First-principles data

r2SCAN predicts that AlRuCaBaO6 [F-43m] (remark: not the ground state; doubtful: the cell and its end members may not have kept one structure) has a mixing energy relative to Ba2RuAlO6 and Ca2RuAlO6 in the Fm-3m structure of 24.40 meV per atom.
mBEEF gives Bi substituting for Hf in HfSe [I41md] (1 in 18) (remark: doubtful: it includes the strain energy of another functional's geometry) a substitution energy E_sub of 4.20 eV.
LDA+SOC gives PbSnRu [Ima2] an electronic density of states near the Fermi level (within about 0.4 eV) of 0.731 states/eV per atom.
PBEsol predicts that Fe incorporated on the Pt sublattice (site 2 of 5) in Pd3Pt12V [P4/mmm] (x_Fe = 4.17%) has a spin polarisation in the vicinity of the Fermi level of -2.77 %, a total spin moment m_s of the cell of 5.721 μB and a maximum spin magnetic moment on a single atom of 3.324 μB.